LDA run on polar orthorhombic (Pca21) HfO₂ with Lu on 6.25% of the cation sites and compensating vacancies on 1.56% of the O sites, (001) film with εxx = εyy = +2% in the film plane, one quasirandom Hf₃₀Lu₂O₆₃ supercell, monodomain, index 1 for the long axis, index 3 for the polarization direction relative to fluorite (remark: not checked against measurements) finished: elastic modulus C44 = 86 GPa, elastic modulus C55 = 78 GPa, elastic modulus C66 = 111 GPa